First-principles data

amorphous InGaZnO<sub>4</sub> generated with a cooling rate of 270 K/ps, Zn atom (neighbours O at 1.86, 2.02, 2.11 and 2.18 Å; H at 1.68 Å; nearest metal Zn at 2.71 Å; 1.68 Å from the defect) at interstitial H (charge 0; as H on metal; nearest metals Zn at 1.7 Å, Zn at 1.7 Å, Zn at 2.6 Å, Zn at 2.7 Å and Zn at 3.0 Å)
functional: HSE06 on r²SCAN geometries
remark: a learned potential made the glass; the isotropic part lacks core polarization; this form is never the stable one in HSE06
isotropic ⁶⁷Zn hyperfine coupling constant: -14.4 MHz
smallest-magnitude principal component of the zinc-67 hyperfine interaction: 0.8 MHz
⁶⁷Zn hyperfine tensor eigenvalue of second-largest magnitude: -14.4 MHz
largest-magnitude principal value of the ⁶⁷Zn hyperfine tensor: -29.7 MHz